tetragonal AgHg2AlS4 (I-42m)
functional: r2SCAN
remark: doubtful: two programs disagree under PBEsol
mh* (harmonic average over directions): 1.119 mₑ

tetragonal Ba2MgS2Br2 (I4/mmm), -2% equibiaxial strain in (100)
functional: PET-OMat-S (machine-learned potential)
energy relative to the unstrained structure: 5.563 meV/atom
mean in-plane stress (negative in compression): -1.543 GPa

BaCdO2 (R-3m)
functional: PBE0
computed smallest valence-to-conduction band gap at the same k-point: 4.291 eV

RbBeCl3 (Cmc21), +0.8% uniaxial strain along [001]
functional: PBEsol
remark: without LO-TO splitting
maximum zone-center phonon frequency (no LO-TO splitting): 625 cm⁻¹